Crystal	Space group	Case	Functional	Remark	Result
rhombohedral NbLiO3	R3c	Mn(Li), 12.5% Mn-doped	PBE	doubtful: the moment doesn't fit the electron count, so bands are partly filled on this k-mesh	net spin moment of the cell 4.603 μB; largest spin moment on one atom 3.909 μB
ZrSnS2Se2	P3m1	Nb(Sn), substituted fraction x = 1/4	rev-vdW-DF2	doubtful: the moment doesn't fit the electron count, so bands are partly filled on this k-mesh	net spin moment of the cell 0.557 μB; largest spin moment on one atom 0.237 μB
marcasite-type RuP2	Pnnm	Mn substituting for Ru, 1 in 8	PBE	-	net spin moment of the cell 1 μB; largest spin moment on one atom 1.008 μB
IrCdSr3O6	R-3c	Fe(Ir), substituted fraction x = 1/4	r2SCAN	-	net spin moment of the cell 4.997 μB; largest spin moment on one atom 1.675 μB
2H-MoS2	-	Mo(i)^×, 24-atom simulation cell	HSE06	doubtful	net spin moment of the cell 0.500 μB; largest spin moment on one atom 0.139 μB
SnSi3O8	C2	V(Si)^× (site 2 of 2), 24-atom simulation cell	PBEsol	-	net spin moment of the cell 4 μB; largest spin moment on one atom 0.755 μB
Ir2Cl3Br3	Pm	Se(Cl) (site 6 of 6), substituted fraction x = 1/12	PBE+D3(BJ)	-	net spin moment of the cell 1 μB; largest spin moment on one atom 0.289 μB
zinc-blende GaN	F-43m	V(N)^×, 32-atom simulation cell	LDA	doubtful	net spin moment of the cell 0.328 μB; largest spin moment on one atom 0.018 μB
rock-salt BaSe	Fm-3m	neutral H interstitial, 32-atom cell	PBE+D4	-	net spin moment of the cell 1 μB; largest spin moment on one atom 0.437 μB
InGa3Al2N6	Cm	neutral N interstitial, 24-atom cell	PBE	-	net spin moment of the cell 1 μB; largest spin moment on one atom 0.400 μB
SiO2	Ima2	N(O) (site 3 of 3), 12.5% N-doped	PBEsol	-	net spin moment of the cell 1 μB; largest spin moment on one atom 0.527 μB
spinel In2ZnO4	Fd-3m	Zn(In)^×, 28-atom simulation cell	PBEsol	-	net spin moment of the cell 1 μB; largest spin moment on one atom 0.112 μB
wurtzite AlN	P63mc	C substituting for N, 12.5% C	PBEsol	-	net spin moment of the cell 1 μB; largest spin moment on one atom 0.194 μB
In2SeS	P-6m2	Si substituting for In (next to 1 In and 3 Se), under +0.8% of biaxial strain in the (0001) plane, 6.25% Si	HSE06	doubtful	net spin moment of the cell 0.000 μB; largest spin moment on one atom 0.000 μB
Al12As9SbP2	Pm	neutral As vacancy (site 1 of 6), 24-atom cell	LAK	doubtful	net spin moment of the cell 1 μB
GaAlIn2O6	R3	V(Ga)^×, 40-atom simulation cell	PBE	-	net spin moment of the cell 2.999 μB; largest spin moment on one atom 0.284 μB
zinc-blende SiGe	-	Bi(Ge), substituted fraction x = 1/16	HSE06	doubtful	net spin moment of the cell 0.001 μB; largest spin moment on one atom 0.000 μB
Al3AsSb2	P-4m2	Al(i)^×, 24-atom simulation cell	HSE06	doubtful	net spin moment of the cell 0.250 μB; largest spin moment on one atom 0.032 μB
Al2CoO4 spinel	-	V(Co)^×, 28-atom simulation cell	LDA	doubtful: the moment doesn't fit the electron count, so bands are partly filled on this k-mesh	net spin moment of the cell 3.126 μB; largest spin moment on one atom 2.741 μB
Cd2SeTe	Pmn2_1	Bi(Te), 12.5% Bi-doped	LAK	-	net spin moment of the cell 1 μB; largest spin moment on one atom 0.441 μB
Hg2Cd2Cl3I5	Pmm2	I(i)^×, 24-atom simulation cell	PBE+D3(BJ)	doubtful	net spin moment of the cell 0.334 μB; largest spin moment on one atom 0.121 μB
TiPN3	Amm2	neutral N vacancy (next to 1 P), 30-atom cell	LDA	doubtful	net spin moment of the cell 0.000 μB; largest spin moment on one atom 0.000 μB
B3PSb2	P3m1	V(P)^×, +1% biaxial strain in the (0001) plane (cubic {111}), 54-atom supercell	PBEsol+D3(BJ)	doubtful: the moment doesn't fit the electron count, so bands are partly filled on this k-mesh	net spin moment of the cell 0.778 μB; largest spin moment on one atom 0.090 μB
ZnS	R3m	V(Zn)^× (site 1 of 4), 32-atom simulation cell	vdW-DF2	doubtful	net spin moment of the cell 0.296 μB; largest spin moment on one atom 0.077 μB